Calculated properties

crystal & space group & case & method & remark & result \\
\hline
hexagonal Pt2B & P63/mmc, #194 & Li substituting for Pt, 1/16 substitution & PBEsol & - & density of states within about 0.4 eV of the Fermi energy 0.447 states/eV per atom \\
MnCoO4 & Imma & (110) surface, 4.0 Å film & r²SCAN & doubtful & mean nearest-neighbour distance 1.766 angstrom; height difference between the highest and lowest nuclei in the film 2.236 angstrom; minimum distance between any two atoms 1.745 angstrom \\
tetragonal FeBaP & P4/nmm, #129 & neutral P monovacancy, simulation box of 24 atoms & PBEsol & - & mean outward relaxation of the nearest neighbours around the defect -0.108 angstrom; largest host-atom relaxation distance 0.110 angstrom \\
orthorhombic chromium sulfide chloride & Pmmn, #59 & neutral interstitial S, simulation box of 24 atoms & PBEsol+DMFT & - & largest long-lived d-shell local moment in the paramagnetic state 3.134 Bohr magnetons; largest instantaneous d-shell moment m_inst 3.330 Bohr magnetons \\